Computed values

YSnF7 (yttrium tin fluoride) (P2_1, monoclinic)
functional: r2SCAN meta-GGA
highest polar longitudinal frequency: 646 cm-1

Mg4MnSe5 (magnesium manganese selenide) (Cm, monoclinic)
functional: r2SCAN+rVV10 and HSE06
highest polar longitudinal frequency: 341 cm-1

La3Sc5O12 (Ia-3d)
functional: r2SCAN meta-GGA
highest polar longitudinal frequency: 701 cm-1

HgReO4 (mercury rhenium oxide) (P2_1/c, monoclinic)
functional: r2SCAN and r2SCAN+rVV10
highest polar longitudinal frequency: 1001 cm-1

B2 Ga1 O6 Sc1 (R-3, rhombohedral)
functional: r2SCAN meta-GGA
highest polar longitudinal frequency: 1399 cm-1

Nb2Ni3S8 (niobium nickel sulfide) (Pbam, orthorhombic)
functional: r2SCAN meta-GGA
highest polar longitudinal frequency: 425 cm-1

monoclinic SiP2O7
functional: r2SCAN meta-GGA
highest polar longitudinal frequency: 1330 cm-1

NiSc2TiO6 (nickel scandium titanium oxide) (R3, rhombohedral)
functional: r2SCAN+U and HSE06
highest polar longitudinal frequency: 763 cm-1